{"compound": "4H-SiC", "space_group": "P63mc, No. 186", "system": "pair made of interstitial O and a substitutional N impurity at the C site, 4H polytype, charge 0, spin 1/2, on the quasi-cubic site of C, about Cs symmetry, nucleus: C with 4 Si at 1.85 to 1.88 Å, 1.85 Å from the atom with the most spin, mean of 2 alike", "method": "PBEsol on HSE06 geometries", "remark": "this charge is never the stable one", "isotropic ¹³C hyperfine coupling constant [MHz]": 21.2, "¹³C anisotropic hyperfine parameter b (A∥ = a + 2b) [MHz]": 2.32, "net unpaired spin inside the atomic Voronoi polyhedron [electrons]": 0.037}
{"compound": "alpha-quartz SiO2", "space_group": "P3221", "system": "C on Si's site next to interstitial O, charge +1, spin 1/2, about C1 symmetry, nucleus: C with 3 O at 1.27 to 1.28 Å, part of the defect, 3.01 Å from the atom with the most spin", "method": "PBEsol on HSE06 geometries", "isotropic ¹³C hyperfine coupling constant [MHz]": -0.17, "¹³C anisotropic hyperfine parameter b (A∥ = a + 2b) [MHz]": 0.54, "net unpaired spin inside the atomic Voronoi polyhedron [electrons]": -0.002}
{"compound": "C", "space_group": "Fd-3m", "system": "vacancy of C next to interstitial H, charge -2, spin 1/2, about Cs symmetry, nucleus: C with 4 C at 1.51 to 1.56 Å, 1.51 Å from the atom with the most spin, mean of 2 alike", "method": "hybrid DFT (HSE06)", "isotropic ¹³C hyperfine coupling constant [MHz]": -8.01, "¹³C anisotropic hyperfine parameter b (A∥ = a + 2b) [MHz]": 1.82, "net unpaired spin inside the atomic Voronoi polyhedron [electrons]": 0.007, "s-orbital spin population in the atom's PAW sphere [electrons]": -0.001, "atomic p spin population ρp (PAW sphere) [electrons]": -0.004}
{"compound": "diamond cubic Si", "system": "interstitial C, charge +1, spin 1/2, about C2v symmetry, nucleus: C with 3 Si at 1.77 to 1.85 Å, part of the defect and with the most spin", "method": "hybrid DFT (HSE06)", "isotropic ¹³C hyperfine coupling constant [MHz]": 59.9, "¹³C anisotropic hyperfine parameter b (A∥ = a + 2b) [MHz]": 50.5, "net unpaired spin inside the atomic Voronoi polyhedron [electrons]": 0.569, "s-orbital spin population in the atom's PAW sphere [electrons]": 0.018, "atomic p spin population ρp (PAW sphere) [electrons]": 0.288}
{"compound": "Si2N2O", "space_group": "Cmc21", "system": "C on N's site next to a vacancy of N, charge -1, spin 1/2, about C1 symmetry, nucleus: C with 3 Si at 1.76 Å, part of the defect, 3.06 Å from the atom with the most spin", "method": "r2SCAN on HSE06 geometries", "remark": "in a test radical the isotropic part was over 25% off the all-electron value", "isotropic ¹³C hyperfine coupling constant [MHz]": -4.71, "¹³C anisotropic hyperfine parameter b (A∥ = a + 2b) [MHz]": -0.63}